Calculated properties

Q: What does r2SCAN+U give for La4Mn3TiO12 (P-1)?
A: The elastic constant C44 is 86.1 GPa, the elastic constant C55 is 86.1 GPa, the elastic constant C66 is 67.0 GPa, the elastic constant C14 is 4.2 GPa, the elastic constant C15 is 2.4 GPa and the elastic constant C16 is -3.0 GPa.

Task: estimate the r²SCAN result for YPdAuIn (F-43m).
Answer: bulk modulus B0 107 GPa

Task: estimate the r²SCAN result for RbKNaF4 (Cmc21).
Answer: effective electron mass in the a direction 3.7 m_e

Q: What does r²SCAN give for Mg2FeRh3 (P4/mmm)?
A: The largest spin magnetic moment in an atom-centered sphere is 3.46 Bohr magnetons.